First-principles data

Q: What does TM give for Ga2SiS in I-42d?
A: The energy of formation is -0.25 eV per atom.

Q: What does r2SCAN+D4+SOC give for La6As2Se3S in C2 (remark: doubtful: it includes the strain energy of another functional's geometry)?
A: The energy of formation is -2.21 eV per atom.

Q: What does hybrid DFT (HSE06) give for IrNbSi in F-43m?
A: The energy of formation is -0.93 eV per atom.

Task: estimate the hybrid DFT (HSE06) result for IrRuTi4Si4 in C2/m.
Answer: energy of formation -0.86 eV per atom